Calculated properties

formula	symmetry	case	method	remark	result
HfZrCuSi4	Cmcm	-	MACE-MPA-0 (machine-learned potential)	-	atomic volume 15.8 Å^3/atom
A7 Sb	-	lithium on a lattice site (LiSb), 1 of 32 replaced	PBEsol	-	density of states N(E) averaged over approximately E_F ± 0.4 eV 0.318 states/eV per atom
TaW2S4Se2	Cm	neutral Se vacancy (next to 1 Ta and 2 W), 27-atom cell, from the pure elements	HSE06+D3(BJ)	doubtful: it includes the strain energy of another functional's geometry	formation enthalpy 3.70 eV
Ag5Al3	R3m	-	MS1	doubtful	density of states N(E) averaged over approximately E_F ± 0.4 eV 0.277 states/eV per atom
BaSr3S4(110) surface	P4/mmm	15.2-Å-thick slab	r2SCAN	-	electron affinity (EA) 1.82 eV
Ti4Nb3	P21/m	neutral niobium vacancy defect (VNb) (site 1 of 3), 28-atom supercell, Nb-rich conditions	PBEsol	-	formation enthalpy 2.14 eV
Heusler MnRu2Ga(110) surface	-	8.4-Å-thick slab	SOGGA	not the ground state; doubtful: it includes the strain energy of another functional's geometry	specific surface energy 2.79 J/m²
WReSe4	Pmmn	two-dimensional crystal, layer number N = 1	PET-OMat-S (machine-learned potential)	doubtful: it includes the strain energy of another functional's geometry	E_f -0.35 eV atom⁻¹
CdAl4AsP3S	Pm	-	PBEsol+D3(BJ)	-	electron band mass 0.34 m0
ScZn2BiO6	R3	-	DD-PBE0	-	calculated E_gap (HOMO-LUMO) 3.160 eV
AuCuInSn3	P3m1	neutral Cu vacancy (next to 2 In and 6 Sn), 36-atom cell	r2SCAN+SOC	-	density of states N(E) averaged over approximately E_F ± 0.4 eV 0.400 states/eV per atom
Ti4VPd3	P4/mmm	-	LDA	-	density of states N(E) averaged over approximately E_F ± 0.2 eV 1.130 states/eV per atom